Calculations on PdAu2Sn4 (R-3m) with r2SCAN meta-GGA yield a density of states within about 0.2 eV of the Fermi level of 0.401 states/eV per atom.

Calculations on Br₄C₄S₃ (P1̄, triclinic) with r2SCAN+D3(BJ) yield a volume of 22.9 Å³ per atom.

With vdW-DF3-opt2, we obtain for magnesium sulfide (MgS) (P3m1, trigonal) a formation energy of -1.58 eV per atom. In the lab, MgS (niningerite, Fm-3m) shows a formation enthalpy of -348 kJ/mol (298.15 K).

With r2SCAN meta-GGA, we obtain for intermetallic CaPd₅ (F4̄3m, cubic) a density of states within about 0.2 eV of the Fermi level of 0.651 states/eV per atom.

Calculations on V3Fe (Pm-3n) with HSE06 hybrid DFT yield a bulk modulus of 251 GPa.

Calculations on ZrRu2Sn (Fm-3m) with PET-OMat-S (machine-learned potential) yield a volume of 16.9 Å³ per atom.

Calculations on Ba3GeO (Pnma) (+1.2% shear strain between [001] and [100]) with r2SCAN meta-GGA yield an energy relative to the unstrained cell of 0.321 meV/atom and a shear stress of 0.272 GPa.

Calculations on ordered CaAgBiSe₁.₅S₁.₅ (Pm, monoclinic) (on the lattice of Sr2Ag2Bi2Se3S3) with r2SCAN meta-GGA (remark: doubtful) yield a hole mass (harmonic mean over directions) of 1.305 m_e.